tetragonal GaTaO₄ (gallium tantalate) (No. 109), (1 0 0)-oriented surface, film thickness 9.8 Å by HLE16 → EA 6.97 eV
monoclinic GeMo₄Si₂V (No. 15) by PBEsol → DOS near EF (about ±0.4 eV) 0.593 states/eV per atom
trigonal Pt₂SSe₇Zr₂ (No. 156), P incorporated on the Se sublattice (site 3 of 7), substituted fraction x = 1/21 by rVV10 → substitutional energy 1.43 eV
ZrAuIn (P63/mmc), (11-20) surface, 7.2 Å film by SevenNet-0 (machine-learned potential) → surface formation energy 0.86 J/m²
La4PdNi (P4/mcc), (101) surface, 4.7 Å film by PBEsol → surface formation energy 0.85 J/m²
monoclinic ScTe₄Y (No. 15) by LDA → DOS near EF (about ±0.4 eV) 0.349 states/eV per atom
I₂S₂Zr, As incorporated on the S sublattice (site 2 of 2) in a sheet, substituted fraction x = 1/12 by HSE06 → calculated max. energy gap near EF 1.186 eV, calculated energy of the lowest unoccupied state relative to the highest occupied state 1.186 eV, net spin magnetic moment per cell 1 Bohr magnetons, max. atomic spin moment ms 0.192 Bohr magnetons
VSnSe4 (P-1) by HSE06 → calculated electronic band gap 0.00 eV